[GGA-PBEsol] a 5-atom Pt cluster on hydroxylated α-Al2O3(0001), with 15.3 bridging OH per nm², lowest form found, unreacted with the surface (remark: the same calculation in r2SCAN+rVV10 missed its lab check): energy gain per atom on clustering of isolated adatoms (positive if clustering is favourable) = 1.82 eV, E_(N−1) + E_1 − E_N (adsorbed clusters and isolated adatom) = 2.63 eV, ΔE per atom relative to bulk metal = 2.39 eV, reaction energy for dissociation into adsorbed fragments of 3 and 2 atoms = 3.32 eV
[r²SCAN+rVV10] Rh cluster with 5 atoms on a free-standing MoS2 single layer containing V_S at one in 16 top S sites, lowest-energy structure found, unreacted with the surface (remark: this method missed its lab check; each separated part has a vacancy of its own): energy gain per atom on clustering of isolated adatoms (positive if clustering is favourable) = -0.66 eV, reaction energy for dissociation into adsorbed fragments of 3 and 2 atoms = -0.70 eV
[r²SCAN+rVV10] a 6-atom Al cluster on Al(111), lowest form found, unreacted with the surface (remark: this method missed its lab check; a larger cell may hold a lower, longer shape): energy gain per atom on clustering of isolated adatoms (positive if clustering is favourable) = 0.52 eV, E_(N−1) + E_1 − E_N (adsorbed clusters and isolated adatom) = 0.72 eV, ΔE per atom relative to bulk metal = 0.35 eV, cluster binding energy per atom with respect to atoms in vacuum (> 0 if bound) = 3.39 eV, reaction energy for dissociation into adsorbed fragments of 4 and 2 atoms = 1.03 eV, reaction energy for dissociation into adsorbed fragments of 3 and 3 atoms = 0.98 eV
[GGA-PBEsol] 6-atom antimony nucleus on clean TiN(111) (Ti-terminated), lowest-energy structure found, unreacted with the surface (remark: the same calculation in r2SCAN+rVV10 missed its lab check; a larger cell may hold a lower, longer shape; the slab's magnetism may be an artefact): energy gain per atom on clustering of isolated adatoms (positive if clustering is favourable) = -0.01 eV, cluster binding energy per atom with respect to atoms in vacuum (> 0 if bound) = 5.03 eV, reaction energy for dissociation into adsorbed fragments of 4 and 2 atoms = -0.43 eV, reaction energy for dissociation into adsorbed fragments of 3 and 3 atoms = -0.47 eV
[GGA-PBEsol] Cu_6 on bare β-Mo2N-type tetragonal W2N(001), lowest-energy structure found, unreacted with the surface (remark: the same calculation in r2SCAN+rVV10 missed its lab check; the surface is metastable, as it has a lower form; the flat form isn't level): energy gain per atom on clustering of isolated adatoms (positive if clustering is favourable) = 0.04 eV, E_(N−1) + E_1 − E_N (adsorbed clusters and isolated adatom) = -0.08 eV, ΔE per atom relative to bulk metal = 0.12 eV, cluster binding energy per atom with respect to atoms in vacuum (> 0 if bound) = 3.95 eV, reaction energy for dissociation into adsorbed fragments of 4 and 2 atoms = 0.90 eV, reaction energy for dissociation into adsorbed fragments of 3 and 3 atoms = 0.65 eV
[r²SCAN+rVV10] a 6-atom Mo cluster on Ir(111), lowest form found, unreacted with the surface (remark: this method missed its lab check): energy gain per atom on clustering of isolated adatoms (positive if clustering is favourable) = 0.33 eV, E_(N−1) + E_1 − E_N (adsorbed clusters and isolated adatom) = 0.28 eV, ΔE per atom relative to bulk metal = 0.82 eV, cluster binding energy per atom with respect to atoms in vacuum (> 0 if bound) = 5.16 eV, reaction energy for dissociation into adsorbed fragments of 3 and 3 atoms = 0.09 eV
[r²SCAN+rVV10] 2-atom W cluster on the bare GaN(10-10) surface, lowest-energy structure found, unreacted with the surface (remark: this method missed its lab check; rests on an intact structure that is metastable against reacting with the surface): energy gain per atom on clustering of isolated adatoms (positive if clustering is favourable) = 0.76 eV, E_(N−1) + E_1 − E_N (adsorbed clusters and isolated adatom) = 1.52 eV, ΔE per atom relative to bulk metal = 3.40 eV, cluster binding energy per atom with respect to atoms in vacuum (> 0 if bound) = 4.96 eV
[HSE06+D3(BJ)//r²SCAN+rVV10] a 6-atom Rh cluster on α-cristobalite SiO2(101) with 2.4 OSiMe3 and 2.4 OH per nm², lowest form found, unreacted with the surface (remark: the same calculation in r2SCAN+rVV10 missed its lab check; an atom lies within the surface; may include a change of the surface itself; includes the cost of raising sunken adatoms to the surface; rests on an intact structure that is metastable against reacting with the surface): energy gain per atom on clustering of isolated adatoms (positive if clustering is favourable) = 1.20 eV
[GGA-PBEsol] Mo_2 supported on Si(100)(2×1)-H, two H per dimer (one on each dimer atom), most stable structure found, including reactions with the surface (remark: the same calculation in r2SCAN+rVV10 missed its lab check; an atom lies within the surface; it reacts with the surface, and a lower structure may well be missing): energy gain per atom on clustering of isolated adatoms (positive if clustering is favourable) = 0.43 eV
[r²SCAN+rVV10] Cu(111)-supported Ta5 cluster, lowest-energy structure found, unreacted with the surface (remark: this method missed its lab check): energy gain per atom on clustering of isolated adatoms (positive if clustering is favourable) = 2.23 eV, E_(N−1) + E_1 − E_N (adsorbed clusters and isolated adatom) = 2.77 eV, ΔE per atom relative to bulk metal = 2.00 eV, cluster binding energy per atom with respect to atoms in vacuum (> 0 if bound) = 6.31 eV
[GGA-PBEsol] 5-atom Cu nanocluster on W(110) with O occupying threefold hollows in a (2×1) superstructure at 50% of a monolayer, lowest-energy structure found, unreacted with the surface (remark: the same calculation in r2SCAN+rVV10 missed its lab check; a larger cell may hold a lower, longer shape; rests on an intact structure that is metastable against reacting with the surface): energy gain per atom on clustering of isolated adatoms (positive if clustering is favourable) = 0.10 eV, ΔE per atom relative to bulk metal = 0.79 eV, cluster binding energy per atom with respect to atoms in vacuum (> 0 if bound) = 3.28 eV, reaction energy for dissociation into adsorbed fragments of 3 and 2 atoms = -0.56 eV
[r²SCAN+rVV10] 2-atom Ir cluster on the bare AlN(10-10) surface, lowest-energy structure found, unreacted with the surface (remark: this method missed its lab check): energy gain per atom on clustering of isolated adatoms (positive if clustering is favourable) = 1.02 eV, E_(N−1) + E_1 − E_N (adsorbed clusters and isolated adatom) = 2.03 eV, ΔE per atom relative to bulk metal = 2.72 eV, cluster binding energy per atom with respect to atoms in vacuum (> 0 if bound) = 4.86 eV
[r²SCAN+rVV10] Ta_5 cluster on an h-BN monolayer, lowest-energy structure found, unreacted with the surface (remark: this method missed its lab check): energy gain per atom on clustering of isolated adatoms (positive if clustering is favourable) = 4.07 eV, E_(N−1) + E_1 − E_N (adsorbed clusters and isolated adatom) = 5.45 eV, ΔE per atom relative to bulk metal = 3.43 eV, cluster binding energy per atom with respect to atoms in vacuum (> 0 if bound) = 4.87 eV, reaction energy for dissociation into adsorbed fragments of 3 and 2 atoms = 5.74 eV
[r²SCAN+rVV10] a 2-atom Cu cluster on Ru(0001), with a quarter layer of O in hcp hollows (2×2), lowest form found, unreacted with the surface (remark: this method missed its lab check; the slab's magnetism may be an artefact): energy gain per atom on clustering of isolated adatoms (positive if clustering is favourable) = 0.18 eV, E_(N−1) + E_1 − E_N (adsorbed clusters and isolated adatom) = 0.37 eV, ΔE per atom relative to bulk metal = 0.79 eV, cluster binding energy per atom with respect to atoms in vacuum (> 0 if bound) = 3.35 eV
[r²SCAN+rVV10] supported Ru_3 cluster on bare θ-TaN(0001), Ta-terminated, lowest-energy structure found, unreacted with the surface (remark: this method missed its lab check; the program warned about an electronic state; the slab's magnetism may be an artefact): energy gain per atom on clustering of isolated adatoms (positive if clustering is favourable) = -0.23 eV, E_(N−1) + E_1 − E_N (adsorbed clusters and isolated adatom) = -0.33 eV, ΔE per atom relative to bulk metal = -0.08 eV, cluster binding energy per atom with respect to atoms in vacuum (> 0 if bound) = 6.75 eV
[rev-vdW-DF2] a 3-atom Co cluster on monolayer 1T-HfS2, lowest form found, unreacted with the surface (remark: the same calculation in r2SCAN+rVV10 missed its lab check; rests on an intact structure that is metastable against reacting with the surface): energy gain per atom on clustering of isolated adatoms (positive if clustering is favourable) = 0.01 eV, E_(N−1) + E_1 − E_N (adsorbed clusters and isolated adatom) = 0.34 eV, ΔE per atom relative to bulk metal = 1.17 eV, cluster binding energy per atom with respect to atoms in vacuum (> 0 if bound) = 4.00 eV
[GGA-PBEsol] 6-atom Ni nanocluster on adsorbate-free beta-Si3N4(0001), lowest-energy structure found, unreacted with the surface (remark: the same calculation in r2SCAN+rVV10 missed its lab check; the surface is metastable, as it has a lower form): energy gain per atom on clustering of isolated adatoms (positive if clustering is favourable) = -0.08 eV, ΔE per atom relative to bulk metal = 0.42 eV, cluster binding energy per atom with respect to atoms in vacuum (> 0 if bound) = 5.04 eV, reaction energy for dissociation into adsorbed fragments of 4 and 2 atoms = -0.19 eV, reaction energy for dissociation into adsorbed fragments of 3 and 3 atoms = 0.04 eV
[r²SCAN+rVV10] a 6-atom Mo cluster on bare β-Mo2N(001), lowest form found, unreacted with the surface (remark: this method missed its lab check; the slab's magnetism may be an artefact): energy gain per atom on clustering of isolated adatoms (positive if clustering is favourable) = 1.00 eV, E_(N−1) + E_1 − E_N (adsorbed clusters and isolated adatom) = 1.31 eV, ΔE per atom relative to bulk metal = 1.38 eV, cluster binding energy per atom with respect to atoms in vacuum (> 0 if bound) = 4.60 eV
[HSE06+D3(BJ)//r²SCAN+rVV10] a 4-atom Ag cluster on monolayer WSe2, lowest form found, unreacted with the surface (remark: the same calculation in r2SCAN+rVV10 missed its lab check): energy gain per atom on clustering of isolated adatoms (positive if clustering is favourable) = 0.84 eV, cluster binding energy per atom with respect to atoms in vacuum (> 0 if bound) = 1.60 eV, reaction energy for dissociation into adsorbed fragments of 2 and 2 atoms = 1.13 eV
[HSE06+D3(BJ)//r²SCAN+rVV10] 2-atom Rh cluster on the bare InP(110) surface, most stable structure found, including reactions with the surface (remark: the same calculation in r2SCAN+rVV10 missed its lab check; an atom lies within the surface; it reacts with the surface, and a lower structure may well be missing): energy gain per atom on clustering of isolated adatoms (positive if clustering is favourable) = 1.11 eV, cluster binding energy per atom with respect to atoms in vacuum (> 0 if bound) = 4.94 eV
[GGA-PBEsol] supported Rh cluster (4 atoms) on clean TiO2(110) in the rutile structure, lowest-energy structure found, unreacted with the surface (remark: the same calculation in r2SCAN+rVV10 missed its lab check; depends on the slab's thickness): energy gain per atom on clustering of isolated adatoms (positive if clustering is favourable) = 1.18 eV, E_(N−1) + E_1 − E_N (adsorbed clusters and isolated adatom) = 2.07 eV, ΔE per atom relative to bulk metal = 2.30 eV, cluster binding energy per atom with respect to atoms in vacuum (> 0 if bound) = 4.37 eV, reaction energy for dissociation into adsorbed fragments of 2 and 2 atoms = 1.41 eV
[r²SCAN+rVV10] a 4-atom Al cluster on Ta(110), lowest form found, unreacted with the surface (remark: this method missed its lab check): energy gain per atom on clustering of isolated adatoms (positive if clustering is favourable) = 0.32 eV, E_(N−1) + E_1 − E_N (adsorbed clusters and isolated adatom) = 0.56 eV, ΔE per atom relative to bulk metal = -0.55 eV, cluster binding energy per atom with respect to atoms in vacuum (> 0 if bound) = 4.29 eV, reaction energy for dissociation into adsorbed fragments of 2 and 2 atoms = 0.61 eV
[r²SCAN+rVV10] adsorbed Al3 cluster on the basal plane of monolayer 1T-PtSe2, lowest-energy structure found, unreacted with the surface (remark: this method missed its lab check; rests on an intact structure that is metastable against reacting with the surface): energy gain per atom on clustering of isolated adatoms (positive if clustering is favourable) = 0.33 eV, E_(N−1) + E_1 − E_N (adsorbed clusters and isolated adatom) = 0.80 eV, ΔE per atom relative to bulk metal = 1.39 eV, cluster binding energy per atom with respect to atoms in vacuum (> 0 if bound) = 2.35 eV
[rev-vdW-DF2] monolayer WS2 with an adsorbed Sb_6 cluster, lowest-energy structure found, unreacted with the surface (remark: the same calculation in r2SCAN+rVV10 missed its lab check): energy gain per atom on clustering of isolated adatoms (positive if clustering is favourable) = 2.23 eV, E_(N−1) + E_1 − E_N (adsorbed clusters and isolated adatom) = 2.70 eV, cluster binding energy per atom with respect to atoms in vacuum (> 0 if bound) = 2.52 eV, reaction energy for dissociation into adsorbed fragments of 4 and 2 atoms = 1.17 eV, reaction energy for dissociation into adsorbed fragments of 3 and 3 atoms = 2.49 eV